Calculated properties

NbWSiC3 [P3m1] (+0.8% biaxial strain in the (10-10) plane) was studied in PET-OMat-S (machine-learned potential), where its energy relative to the unstrained cell equals 1.538 meV/atom and its mean in-plane stress, positive in tension equals 2.672 GPa.

Ge2Si [#44] (uniaxial strain ε = -3% along [001]) was studied in GFN1-xTB (tight binding), where its energy relative to the unstrained cell equals 4.814 meV/atom and its uniaxial stress, positive in tension equals -2.099 GPa.

Within AM05, 3C-SiC [F-43m] (+1.5% biaxial strain in the (110) plane) is found to have an energy relative to the unstrained cell of 7.871 meV/atom and a mean in-plane stress, positive in tension of 8.031 GPa.

Within DFT (LDA), Rb2S2Te [#36] ((001)-plane biaxial strain: +3%, cell clamped out of plane) is found to have an energy relative to the unstrained cell of 9.249 meV/atom and a mean in-plane stress, positive in tension of 1.571 GPa.

Ca2Hf3O8 [#12] (under +2.25% shear between [100] and [010]) was studied in DFT (LDA), where its energy relative to the unstrained cell equals 0.746 meV/atom and its shear stress equals 0.790 GPa.

Within DFT (r2SCAN), LiY2AuO2Te2 [P-4m2] (+0.8% uniaxial strain along [100]) is found to have an energy relative to the unstrained cell of 0.466 meV/atom and a uniaxial stress, positive in tension of 0.939 GPa.

BiLiS2 [#166] ((0001)-plane biaxial strain: +1.5%, cell clamped out of plane) was studied in SevenNet-0 (machine-learned potential), where its energy relative to the unstrained cell equals 3.339 meV/atom and its mean in-plane stress, positive in tension equals 1.601 GPa.

CdCu2GeSe3Te [#8] (uniaxial strain ε = +1% along [010]) was studied in DFT-PBEsol, where its energy relative to the unstrained cell equals 0.441 meV/atom and its uniaxial stress, positive in tension equals 0.585 GPa.